{"formula": "reaction of adsorbed ScCp2Cl with adsorbed AlH₃ to give adsorbed ScCp2 and adsorbed AlH₃Cl on the Al/Sc-terminated (111) surface of Al₃Sc", "xc": "optB88-vdW//rev-vdW-DF2", "remark": "the same calculation in rev-vdW-DF2 missed its lab check; a lower path, on which other bonds change too, may exist; only an estimate, as no saddle converged", "activation barrier with respect to the separately adsorbed reactants [eV]": 0.74}
{"formula": "AlN", "sg": "P6₃mc", "case": "wurtzite structure, under a constant hydrostatic tension of 2 GPa, in shear on (0001) along [1-100], other stresses relaxed, stress and strain counted from the hydrostatic state", "xc": "r²SCAN", "minimum eigenvalue of the acoustic tensor at 28% shear strain [GPa]": 11.2}
{"formula": "monoclinic HfO₂(1̄11) hydroxylated to 2.3 bridged and 2.3 terminal OH groups/nm²", "case": "surface Hf atom (bonded to 6 O, and to N of the adsorbate; 1.5 Å below the adsorbate-free surface's top heavy atom; one of 2 alike) beside intact adsorbed SiH2(NHtBu)2, coverage 0.76 per nm²", "xc": "PBEsol ΔSCF on r2SCAN+rVV10 geometries", "remark": "its lab check passed, but had no case like this; its calibration, in a metal, may not carry over; less sure for a transition metal in a compound", "hafnium 4f7/2 ionisation energy referred to the adsorbate-free surface's vacuum level after calibration against a single measured line [eV]": 20.92}
{"formula": "gas-phase reaction Ga(OtBu)3 + H2O → Ga(OH)(OtBu)2 + tBuOH", "xc": "PBE0-D3(BJ)", "magnitude of the imaginary vibrational frequency at the first-order saddle point [1/cm]": 1022, "breaking O-H bond length in the transition state [angstrom]": 1.213, "breaking Ga-O bond length in the transition state [angstrom]": 1.933, "dTS(O-H), forming bond [angstrom]": 1.229, "dTS(Ga-O), forming bond [angstrom]": 1.964}
{"formula": "amorphous In-Ga-O with In:Ga = 2:1", "case": "In atom (bonded to 6 O; 3.73 Å from the defect) at interstitial H (charge -1; as a hydroxyl; nearest metals In at 2.4 Å, In at 2.6 Å, In at 2.7 Å, In at 2.8 Å and Ga at 3.1 Å)", "xc": "LAK on r2SCAN geometries", "remark": "such values missed their lab check, which had only other elements; a learned potential made the glass; metals trap two of the electrons, and in HSE06 such forms are almost never as stable as charge +1", "QCC C_Q for In-115 [MHz]": -104}
{"formula": "single Ti atom on freestanding pristine monolayer GaS", "case": "where it lands, in a periodic sheet of 64 atoms", "xc": "HSE06+rVV10 on r2SCAN+rVV10 geometries", "HOMO energy relative to the vacuum level on the atom's side [eV]": -4.08, "LUMO energy referenced to vacuum at the atom-bearing face [eV]": -3.38}
{"formula": "a-InGaZnO₄ at a low density of 5.24 g/cm³", "case": "Zn atom (bonded to 3 O and 1 H; to 4 O without the defect; 1.72 Å from the defect) at interstitial H (charge -1; as H on metal; nearest metals Zn at 1.6 Å, Zn at 1.7 Å, Ga at 3.0 Å, In at 3.1 Å and Zn at 3.1 Å)", "xc": "HSE06 on r2SCAN geometries", "remark": "such values missed their lab check; a learned potential made the glass; usually not the lowest form at this charge; includes a lasting rearrangement of the glass", "QCC C_Q for Zn-67 [MHz]": -17.4}
{"formula": "gaseous Hf(OMe)4(AsH3)", "xc": "PBE0-D3(BJ)", "permanent dipole moment [D]": 0.55, "orbital energy of the HOMO [eV]": -7.47, "theoretical ε_LUMO − ε_HOMO [eV]": 7.04, "ZPVE [kJ/mol]": 493.4, "absolute entropy at 298 K (standard state) [J/(mol K)]": 646, "strongest IR band position (harmonic) [1/cm]": 1226}
{"formula": "intermediate of the gas-phase reaction HN(CH3)2 + Si(OCH3)(OSiH3)3 → CH3OH + Si(OSiH3)3(N(CH3)2)", "case": "singlet, whose only reacting bonds are the old H-N and the new Si-N; second reactant: a molecular model of a methoxy group; surface modeled: silica", "xc": "ωB97X-D3(BJ)", "Si-N bond distance (bond that forms during the reaction) [angstrom]": 1.84, "Mayer bond order of the new Si–N bond made by the reaction": 0.84}
{"formula": "Si0.5Ge0.5(100)-(2×1), with one H on each dimer atom", "case": "band of the Si-H stretch of SiH bonded to two Ge and Si (one mode per cell) at the reacting site before the step Si-H* + MoO2Cl2 → Si-MoO2Cl* + HCl, 1.2 nm² cell", "xc": "GGA-PBEsol", "remark": "not checked against measurements; one random arrangement of the alloy; rough, from few k-points", "infrared band strength per cell, summed over the two in-plane axes [km/mol]": 20}
{"formula": "•Si≡C3 center with F added close to the interface of Al₂O₃ with (0001)-oriented 4H-SiC", "case": "0.9 Å into the 4H-SiC from interface 1, the Si face, (0001), of 4H-SiC against Al2O3", "xc": "HSE", "remark": "one site in one model; the site was built around H, so may be tight; a lower structure may be missing; not checked against measurements", "passivation energy E_pass vs. F₂ molecules at EF = Ev + Eg/2 of 4H-SiC (exothermic if negative) [eV]": -5.28, "passivation reaction energy (negative if exothermic) from HF, releasing 1/2 H2 (Fermi level at mid-gap of 4H-SiC) [eV]": -2.37}
{"formula": "splitting of surface-bound Mo(NH)Br₃ into surface-bound Mo(NH)Br₂ and one bromine adatom on the (001) face of beta-Mo₂N terminated by molybdenum and nitrogen", "xc": "optB88-vdW//rev-vdW-DF2", "remark": "this method puts whole depositions too far uphill; the program warned about an electronic state", "reaction energy E_rxn, non-interacting separate adsorbates [eV]": -0.02}
{"formula": "O₂ on clean Al(111)", "case": "coverage 0.91 per nm², reacted: split into 2 × O (on Al), 1 O-O bond opened", "xc": "vdW-DF2", "remark": "the same calculation in r2SCAN+rVV10 missed its lab check", "adsorption energy of the reacted state relative to the gas-phase molecule (negative if exothermic) [eV]": -9.64}
{"formula": "gas-phase abstraction Ru(C2H5)Cp(CO)2 + OH → Ru(C2H4)Cp(CO)2 + H2O", "xc": "ωB97M-V//ωB97X-D3(BJ)", "remark": "this method missed its lab check on transition metals' reaction enthalpies", "heat of reaction ΔH at 298 K [kJ/mol]": -106.8, "Gibbs free energy of reaction at 100 °C and 1 bar [kJ/mol]": -113.5, "Gibbs free energy of reaction at 200 °C and 1 bar [kJ/mol]": -115.4, "Gibbs free energy of reaction at 300 °C and 1 bar [kJ/mol]": -117.6, "Gibbs free energy of reaction at 400 °C and 1 bar [kJ/mol]": -119.7}
{"formula": "Ti(NMe2)4 adsorbed on bare Mo(110)", "case": "coverage 0.89 per nm², intact", "xc": "r2SCAN+rVV10", "net atoms-in-molecules (Bader) charge on the adsorbate [e]": -0.58, "ΔΦ [eV]": -1.65}
{"formula": "S substituting for Co at the coincidence interface of B20 CoSi(001) with Ta-terminated WC-type TaN(0001)", "case": "substituting for Co 0.8 Å from the interface plane, one solute atom per 1.54 nm², matched at 8:21 surface cells, rotated by 0°, TaN strained by -0.5% and -1.5%", "xc": "r²SCAN", "remark": "not checked against measurements; an idealized interface, with no sites tried inside the TaN; the host has moments that may be an artifact; the interface was relaxed in a higher electronic state; the solute relaxes over 1 Å off that site", "bulk-to-segregation-site energy difference for the solute, substitutional in bulk CoSi as reference (negative = exothermic segregation) [eV]": -2.99}
{"formula": "rutile TiO2 with 1 Zr for Ti in 16 formula units", "case": "stress-free, space group Fmmm", "xc": "r2SCAN+rVV10", "remark": "not checked against measurements; its symmetry isn't settled", "effective co-ordination number of zirconium": 6, "Δr_max(Zr) from the ideal site [angstrom]": 0.00, "Δr_max(O) from the ideal site [angstrom]": 0.12}
{"formula": "gaseous SiF4(NHMe2)", "case": "name: (dimethylamine)tetrafluorosilicon", "xc": "binary-encounter-Bethe (BEB) theory on Hartree-Fock orbitals with an ωB97M-V threshold", "remark": "not checked against measurements", "total electron-impact ionization cross section at 12 eV [Å²]": 0.0222, "total electron-impact ionization cross section at 15 eV [Å²]": 0.240, "total electron-impact ionization cross section at 20 eV [Å²]": 1.74, "total electron-impact ionization cross section at 30 eV [Å²]": 5.90, "total electron-impact ionization cross section at 50 eV [Å²]": 10.4, "total electron-impact ionization cross section at 70 eV [Å²]": 12.1}
{"formula": "α-GeTe", "sg": "R3m", "case": "Ga on Ge's site", "xc": "r2SCAN+rVV10 with HSE06 band edges", "remark": "this method missed its lab check", "upper limit of the stable charge-state range [e]": 0.00, "lowest stable defect charge state [e]": -1}
{"formula": "one Ti atom on free-standing monolayer 1H-MoS2 with two S vacancies, one in each face and as close as they can be", "xc": "r2SCAN+rVV10", "remark": "this method missed its lab check", "binding strength at the deepest site, measured from the isolated atom (positive if bound) [eV]": 4.83, "energy of the transition state for crossing the sheet, with the free atom as zero [eV]": -1.09, "energy at the most stable site relative to bulk Ti [eV]": 0.05, "energy change on moving one Ti atom from the bulk to the transition state for crossing the sheet [eV]": 3.78, "energy of the lowest-energy site referenced to the adatom on the pristine sheet [eV]": -2.39, "energy at the top of the pass-through path measured from the adatom state on the pristine monolayer [eV]": 1.35}
{"formula": "Si-I", "case": "vacancy–C defect pair (Va(Si)–C(Si)), charge -1, spin 1/2, about Cs symmetry, nucleus: Si with 4 Si at 2.36 Å, 5.91 Å from the atom with the most spin, mean of 2 alike", "xc": "DD-PBE0 on HSE06 geometries", "remark": "the isotropic part lacks core polarization", "²⁹Si isotropic hf coupling (Axx + Ayy + Azz)/3 [MHz]": -11.3, "A_dip(²⁹Si) (A∥ = A_iso + 2A_dip) [MHz]": -1.96}
{"formula": "atomic N overlayer on the Co-Si co-terminated (110) face of CoSi₂", "case": "1.21 nm² cell", "xc": "rev-vdW-DF2", "remark": "the surface itself rearranges", "work function at a coverage of 4.9 per nm² [eV]": 5.10, "adsorbate Bader charge, averaged over the adlayer, at 4.9 adsorbates/nm² [e]": -2.00, "work function at a coverage of 15.7 per nm² [eV]": 5.64, "adsorbate Bader charge, averaged over the adlayer, at 15.7 adsorbates/nm² [e]": -1.99}
{"formula": "the reaction C2H5* → C2H4* + H* on Co/Si-terminated CoSi(100) precovered with 15.4 Si per nm²", "case": "1.17 nm² cell", "xc": "r2SCAN+rVV10//rev-vdW-DF2", "remark": "the same calculation in rev-vdW-DF2 missed its lab check on clean surfaces' barriers; the surface itself rearranges; the layer rearranges into a higher form than its reference, and a lower one may exist; the energy of spin polarization is rev-vdW-DF2's; the slab's lower magnetic state isn't used", "Ea from the adsorbed reactant [eV]": 1.82, "Ea,rev (from separately adsorbed products) [eV]": 2.04}
{"formula": "NH/MoSi₂(112) adsorption system (tetragonal phase, Si-terminated, 16.9 Si/nm² preadsorbed)", "case": "1.24 nm² cell", "xc": "rev-vdW-DF2", "remark": "the surface itself rearranges; the layer rearranges into a lower form than its reference", "minimum bond length from adsorbed-species nitrogen to surface silicon [angstrom]": 1.77, "N–H bond length in the adsorbate [angstrom]": 1.02}
{"formula": "polar orthorhombic (Pca21) Hf0.5Zr0.5O2 with Sc on 6.25% of the cation sites and compensating vacancies on 1.56% of the O sites", "case": "(111) film at -3% biaxial strain, one quasi-random Hf15Zr15Sc2O63 cell, uniform polarization reversal with oxygen crossing the cation planes, through Pbcm", "xc": "r2SCAN+rVV10", "V/N_cation at the transition state [Å³]": 31.79, "theoretical energy gap (at the transition state) [eV]": 3.45}
{"formula": "bilayer-stepped 4H-SiC(0001̄), otherwise H-saturated", "case": "reaction SiH2(g) → SiH2* (addition to dangling bonds; one Si atom bonds to the bare site) at a bare Si atom at a step's edge, a neighbouring Si bears H, 2.62 nm² cell", "xc": "r2SCAN+rVV10", "length of the newly formed Si-Si bond in the product [angstrom]": 2.37}
{"formula": "HfSiO4", "sg": "I41/amd", "case": "vacancy of Si, charge -2, spin 1, about C2 symmetry, nucleus: O with 2 Hf at 2.05 to 2.13 Å and 1 O at 2.22 Å, with the most spin, mean of 2 alike", "xc": "r2SCAN on HSE06 geometries", "remark": "this charge is never the stable one", "electric quadrupole interaction constant eQV_zz/h of O-17 [MHz]": -13.9, "Voronoi spin population of the atom [electrons]": 0.834}
{"formula": "amorphous In-Ga-Zn oxide (In:Ga:Zn = 2:1:2)", "case": "In atom (bonded to 6 O and 1 H; to 6 O without the defect; 1.94 Å from the defect) at interstitial H (charge -1; as H on metal; nearest metals Ga at 1.7 Å, In at 1.9 Å, In at 3.0 Å, Ga at 3.0 Å and In at 3.2 Å)", "xc": "r²SCAN", "remark": "not checked against measurements; a learned potential made the glass; usually not the lowest form at this charge; without the cell's charged background, about 0.2 eV higher per unit of positive charge; with the core hole its sign may differ", "initial-state ΔBE(In 1s) vs. the In mean in the defect-free film [eV]": 0.09, "initial-state In 1s core-level shift (CLS) from the same atom's binding energy in the pristine structure [eV]": -0.16}
{"formula": "Ta", "sg": "Im3̄m", "case": "one hydrogen atom captured by a single vacancy, H next to 5 Ta", "xc": "r²SCAN", "energy quantum of the softest of the three localised hydrogen vibrations with the host held fixed [meV]": 61, "H vibrational energy ħω (middle of three modes, frozen host lattice) [meV]": 61, "highest vibrational mode energy ħω of H (host atoms fixed) [meV]": 175}
{"formula": "the aqueous cleavage of the Sn-O bond of Sn(OH)3-OGa(OH)2(H2O) (a cluster model of an oxide of In, Ga, Zn or Sn, such as IGZO or ITO) by HF2⁻", "case": "3 further explicit waters, etchant at 1 mol/L, a path on which the metal first binds the new group", "xc": "LC-ωPBE-D3(BJ)/SMD//B3LYP-D4", "remark": "this method missed its lab check; the metal has fewer neighbors than in many solids, so may react far more easily than its film; the metal may hold too few waters; ωB97M-V's barriers on metals are below measured ones; forms with a further bridge, which can be much lower, were left out", "activation free energy at 25 °C (largest rise from the reactants or any earlier minimum) [kJ/mol]": 46.2, "log10 of the pseudo-first-order Eyring rate constant per bond in s⁻¹ at 25 °C and 1 mol/L etchant": 4.7}
{"formula": "intermediate in the aqueous oxidation of the Si-H bond of Si(OSiH3)(SiH3)2-H (a cluster model of silicon's native oxide) by peracetic acid", "case": "3 further explicit waters, etchant at 1 mol/L, multistep oxidation; at this point: adduct", "xc": "B3LYP-D4/C-PCM", "Si–H distance to the leaving group [angstrom]": 1.491}
{"formula": "gaseous isopropylamine (iPrNH2)", "case": "C atom (bonded to H, N and 2 C), isolated molecule", "xc": "r2SCAN ΔSCF on r2SCAN+rVV10 geometries", "vacuum-referenced C 1s core-level binding energy calibrated against one experimental peak [eV]": 291.48, "C 1s core-level shift with respect to C bound to 4 H atoms in gaseous CH₄ [eV]": 0.64, "C 1s CLS in the initial-state approximation, relative to C bonded to 4 H in an isolated CH₄ molecule [eV]": 1.36, "C 1s final-state shift (screening part only) vs. C bonded to 4 H in CH₄(g) [eV]": -0.72}